[r2SCANh] iron(IV) chloride [Cmmm]: theoretical E_gap = 0.84 eV
[GAM] ordered In₀.₄Ga₀.₆As₀.₄Sb₀.₆ [R3m]: theoretical E_gap = 0.00 eV
[GW (G₀W₀@r2SCAN)] ordered Ga₀.₂Al₀.₈P₀.₆As₀.₄ [R3m]: theoretical E_gap = 1.77 eV
[LDA] TiTaSi₃C₅ [P3m1]: theoretical E_gap = 0.00 eV
[HSE06] Ta₂Ru₂PtCo₃ [C2/m]: theoretical E_gap = 0.00 eV
[r2SCAN] ordered In₀.₅Al₀.₂₅Ga₀.₂₅P₀.₅Sb₀.₅ [Cm], under biaxial strain of -1.6% in the (010) plane: theoretical E_gap = 0.94 eV
[SG4] HfZrPt4Ni2 [I4/mmm]: theoretical E_gap = 0.00 eV
[vdW-DF3-opt2] CaY₄ [I4/m]: theoretical E_gap = 0.00 eV
[HSE06] Mn₆Bi₃SeS₂ [C2/m]: theoretical E_gap = 0.00 eV
[r2SCAN] HgGa₂S₂Se₂ [C2], shear strain of +4.5% between the [100] and [010] directions: theoretical E_gap = 1.59 eV
[optB88-vdW] Rh2CuZn3 [Cmmm], on the lattice of Rh2AgZn3: theoretical E_gap = 0.00 eV
[r2SCAN+D3(BJ)-ATM] GaAl₃BAs₅ [R3m]: theoretical E_gap = 0.49 eV